## InGaZnO4 in a low-density amorphous state at 5.53 g/cm³, O atom (neighbours Ga at 2.10 Å (which has 4 O), In at 2.13 Å (5 O), In at 2.13 Å (6 O), In at 2.19 Å (6 O); 3.84 Å from the defect) at interstitial H (charge -1; as H on metal; nearest metals Ga at 1.7 Å, Zn at 1.8 Å, Zn at 2.1 Å, Zn at 3.3 Å and Ga at 3.7 Å)
HSE06 on r2SCAN geometries results
remark: such values missed their lab check; a learned potential made the glass; usually not the lowest form at this charge; includes a lasting rearrangement of the glass
C_Q (e²qQ/h) of ¹⁷O: -1.95 MHz
η (EFG): 0.55